First-principles data

CuLa3Se7Sn (space group No. 173) by Slack's formula on r2SCAN's elastic constants → lattice thermal conductivity estimated with the Slack equation at 300 K 1.3 W/(m·K)